crystal, symmetry, system, functional, remark, result
Ba3SnS4, "Pmm2, No. 25", -, PBEsol, -, theoretical widest DOS gap near the Fermi level EF 0.926 eV; theoretical E_LUMO − E_HOMO 0.926 eV
In5Ga2As2Sb5, "R3m, No. 160", "neutral Sb monovacancy (site 2 of 5), 42-atom cell, from the pure elements", HSE06, doubtful: it includes the strain energy of another functional's geometry, formation energy 3.24 eV
In3Al2As4Sb, "Imm2, No. 44", "(010) facet, 6.4 Å film", r2SCAN+D3(BJ), -, surface energy 0.80 J m⁻²
MoVS4, "Cm, No. 8", "sheet, 2 layers", SCAN+rVV10, -, N(E) within ~0.2 eV of EF 0.458 states/eV per atom
VPt3, -, "(001) film, about 9 Å thick ({0001} on the underlying hexagonal axes), with Pd for the outermost Pt", r2SCAN, doubtful, N(E) within ~0.2 eV of EF 0.832 states/eV per atom; electron spin polarization in an energy window around EF 18.70 %; largest on-site spin moment 1.802 μB
YbPb3, Pm-3m, "(111) surface, 5.6 Å film", HISS+SOC, -, vacuum work function 3.45 eV
MgCdTe2, "Pmn2_1, No. 31", "(100) facet, 11.4 Å film", vdW-DF-cx, -, ionization potential 5.67 eV
ScCuSe2, "C2/m, No. 12", "(001) facet, 11.7 Å film", HSE12s, -, theoretical lowest direct bandgap 1.898 eV